Simulation summary

compound, space group, method, result
Cs₂PdCl₅, P4/mmm, r2SCAN+rVV10, density 3.58 g/cm³; cohesive energy 3.18 eV/atom; states at Fermi level 0.065 per eV per atom
NaPdIn₂, P4/mmm, r2SCAN+rVV10, density 7.51 g/cm³; cohesive energy 2.94 eV/atom; states at Fermi level 0.351 per eV per atom
CaBe₂Si₂, I4/mmm, DFT-PBEsol, density 2.58 g/cm³; states at Fermi level 0.21 per eV per atom
PdTeS, Cc, r2SCAN+rVV10, density 6.88 g/cm³; energy above competing phases 29 meV/atom; cohesive energy 3.66 eV/atom